First-principles data

HSE06 predicts that an interstitial Mn atom (Mn_i) in diamond (carbon) has a (+/0) thermodynamic transition level above the valence band edge of 1.87 eV, a (+/0) thermodynamic transition level below the conduction band edge of 3.43 eV, a (0/-) thermodynamic transition level above the valence band edge of 3.43 eV and a (0/-) thermodynamic transition level below the conduction band edge of 1.87 eV.
HSE06 predicts that a complex of an Al substitutional and an Au substitutional (Al_Si–Au_Si) in silicon has a total magnetization for charge state q = +1 of 1 μB, a total magnetization for charge state q = -1 of 1 μB and a total magnetization for charge state q = -2 of 0 μB.
HSE06 predicts that interstitial Cr (Cr_i) diffusion in 4H-silicon carbide (charge state 0) (remark: At the highest saddle the closed shell isn't the lowest electronic state; If the spin changes on the way, to 2 unpaired electrons, the barrier in r2SCAN in the smaller cell could be as low as 3.01 eV; If the spin changes on the way, to 4 unpaired electrons, the barrier in r2SCAN could be as low as 2.60 eV; If the spin changes on the way, to 4 unpaired electrons, the barrier in HSE06 could be as low as 2.50 eV; this method missed its lab check) has a migration energy within the (0 0 1) plane of 3.50 eV.
r²SCAN predicts that vacancy-mediated Ga diffusion on the Ru sublattice in ruthenium metal has a 3D migration energy barrier Em of 2.14 eV, a highest TS energy among impurity hops of 0.75 eV, an activation energy for diffusion of 4.66 eV, a monovacancy formation energy of 2.89 eV and an impurity-vacancy binding energy (positive for attraction) of 0.37 eV.
r²SCAN gives the (010) surface of PuMoB4 (Pbam) (ending in 2 B over Pu) an E_vac − EF of 3.84 eV.
RPA+ on r2SCAN's orbitals predicts that migration of the Cl vacancy in rock salt lithium chloride (charge state +1) has a migration energy for a nearest-neighbour jump of 3.61 Å of 0.76 eV.
r²SCAN gives the (0001) surface of Ca2Zn6Ga (P-3m1) (ending in half a plane of Ga over Ca) an E_vac − EF of 2.49 eV.
r²SCAN predicts that Be migration by the interstitial mechanism in Cu2O (Pn-3m) (cuprite, charge +2) (remark: In r2SCAN a form with the displaced host atom further from the guest, or the host further rearranged, lies up to 0.1 eV below the lowest compact form; The lowest form's or the saddle's largest moves, in the smaller cell and then in HSE06, add up to over 0.8 Å, so HSE06's value is less sure) has a 3D migration energy barrier Em of 0.32 eV.